When the metal atom (of those within 4 Å) whose 1s level changes most at interstitial H (charge +1) in gallium zinc oxide (amorphous, 5 Ga per 1 Zn) is calculated with HSE06 on r2SCAN geometries (remark: such values missed their lab check; a learned potential made the glass; some sites include a lasting rearrangement of the glass), the size of the quadrupole coupling C_Q of ⁶⁷Zn (mean over the 3 sites where it's bonded to 5 O) is 13.5 MHz, the size of the quadrupole coupling C_Q of ⁷¹Ga (mean over 22 sites where that is Ga) is 20.6 MHz, the size of the quadrupole coupling C_Q of ⁷¹Ga (lowest of 22 sites where that is Ga) is 10.3 MHz, the size of the quadrupole coupling C_Q of ⁷¹Ga (highest of 22 sites where that is Ga) is 33.8 MHz, the scatter (1σ) of the size of the quadrupole coupling C_Q of ⁷¹Ga (over 22 sites where that is Ga) is 6.7 MHz and the size of the quadrupole coupling C_Q of ⁷¹Ga (mean over the 16 sites where it's bonded to 4 O) is 22.0 MHz.
We ran LAK on r2SCAN geometries on a Ga atom (neighbours O at 1.85, 1.86 and 1.95 Å; H at 1.61 Å; nearest metal Ga at 3.11 Å; 1.61 Å from the defect) at an O vacancy holding two H (charge +2; as one H on metal and a hydroxyl; the missing O was bonded to 2 Ga and 1 Zn; nearest metals Ga at 1.8 Å, Ga at 1.9 Å, Zn at 2.6 Å, Ga at 2.9 Å and Ga at 3.7 Å) in amorphous In-Ga-Zn oxide (In:Ga:Zn = 1:4:1) (remark: such values missed their lab check; a learned potential made the glass; the sign means little, as η is near 1) and found that its quadrupole coupling C_Q of ⁷¹Ga is 19.0 MHz and its field-gradient asymmetry η is 0.97.
We ran optB88-vdW on rev-vdW-DF2 geometries on an ordered monolayer of the carboxylic acid C5H10O2 (R-COOH → RCOO* + H*, R = butyl, H* on a surface anion) on uncoated rutile-phase TiO₂(110) (5.23 molecules per nm², 2 per cell) (remark: this kind of calculation missed its lab check; sensitive to the slab's thickness; such changes were mostly too negative; not every molecule is bonded to the surface; protons moved, so the layer isn't quite the equation's product) and found that its change in work function on coating (the step in the vacuum level, with no band bending) is -2.04 eV.
We ran harmonic transition-state theory on r2SCAN+rVV10//rev-vdW-DF2 on PtF(ad) + H(ad) → Pt(ad) + HF(ad) on Pt(111) (remark: the same calculation in rev-vdW-DF2 missed its lab check on barriers; the saddle is only one stage's, and another may be higher; DFT didn't follow the whole path) and found that its log10 of the forward rate constant in s⁻¹ (200 °C, per site at unit coverages) is 6.2, its log10 of the forward rate constant in s⁻¹ (300 °C, per site at unit coverages) is 7.2, its log10 of the forward rate constant in s⁻¹ (400 °C, per site at unit coverages) is 8.0 and its log10 of the backward rate constant in s⁻¹ (300 °C, per site at unit coverages) is 10.7.
When an In atom (with a share of the trapped electrons; neighbours O at 2.20, 2.23, 2.25 and 2.27 Å; nearest metal Ga at 2.69 Å; 4.38 Å from the defect) at interstitial H (charge -1; as a hydroxyl; nearest metals Ga at 2.4 Å, Ga at 2.7 Å, Ga at 2.7 Å, Zn at 2.7 Å and Zn at 2.7 Å) in amorphous In-Ga-Zn-O (In:Ga:Zn = 1:3:2) is calculated with LAK ΔSCF on r2SCAN geometries (remark: not checked against measurements; a learned potential made the glass; metals trap two of the electrons, and in HSE06 such forms are almost never as stable as charge +1; includes a lasting rearrangement of the glass; without the cell's charged background, about 0.2 eV higher per unit of positive charge), the core-level In 3d binding-energy shift (relative to its element's mean in the defect-free film) is 0.02 eV.
When non-polar orthorhombic HfO₂ (space group Pbcn) doped with 6.25 cat.% Nd and charge-balanced by oxygen vacancies on 1.56% of oxygen sites (clamped to the polar phase's (001) plane at -2% biaxial strain, in its own lowest orientation, one quasi-random Hf30Nd2O63 cell) is calculated with r2SCAN+rVV10, the volume per cation site is 36.14 Å³ and the mean in-plane stress (positive if tensile) is -3.0 GPa.
We ran rev-vdW-DF2 on O₃(ads) on Ru(10-15) with an initial acetylacetonate coverage of 1.8 per nm² (1.69 nm² cell, acac: acetylacetonate) (remark: the program warned about an electronic state; includes a transfer of charge that depends on the cell, and is probably overstated; an adsorbed state may be short-lived; only a state on top of the layer, and a chemisorbed one may have been missed; it may split as it lands) and found that its net Bader charge on the adsorbate is -0.45 e, its work function change on adsorption is 0.95 eV and its highest harmonic wavenumber of the adsorbate is 1049 cm-1.
We ran HSE06 on a normal As–As bond plus 2 extra F atoms near the interface of Al₂O₃ with As-terminated GaAs(001) (1.0 Å into the GaAs from interface 1, the upper As-terminated (001) face of GaAs against Al2O3) (remark: one site in one model; the passivant doesn't stay bonded at the defect; the defect moves or rebonds away from this site; not checked against measurements) and found that its binding energy (positive if bound) relative to 2 separate atoms of interstitial F 8.9 Å into the GaAs (Fermi level at the VBM of GaAs) is 4.72 eV, its binding energy (positive if bound) relative to 2 separate atoms of interstitial F 8.9 Å into the GaAs (Fermi level at mid-gap of GaAs) is 5.40 eV and its binding energy (positive if bound) relative to 2 separate atoms of interstitial F 8.9 Å into the GaAs (Fermi level at the CBM of GaAs) is 5.40 eV.